Simulation summary

Compound  System  Theory  Remark  Uniaxial stress (tension positive) [N/m]
tin monoxide (SnO)  two-dimensional (2D) nanosheet, +4% uniaxial strain in its plane, at right angles to a shortest lattice vector  PET-OMat-S (machine-learned potential)  -  -0.443
NbWTe4  two-dimensional (2D) nanosheet, +3% uniaxial strain along a shortest lattice vector, other dimensions held  LDA  -  2.225
TiSnSSe3  two-dimensional (2D) nanosheet, +2% uniaxial strain along a shortest lattice vector  PBE  -  1.152
ZrSnS2Se2  two-dimensional (2D) nanosheet, +1% uniaxial strain along a shortest lattice vector  optB88-vdW  doubtful: the cells may differ in a second way, such as a distortion that only some of them made, so their differences needn't come from the stated change  0.357
copper aluminum ditelluride (CuAlTe2)  two-dimensional (2D) nanosheet, +6% uniaxial strain in its plane, at right angles to a shortest lattice vector  PW91  doubtful  2.691
AlTaSe2Te2  two-dimensional (2D) nanosheet, +3% uniaxial strain along a shortest lattice vector, other dimensions held  PBE  -  1.608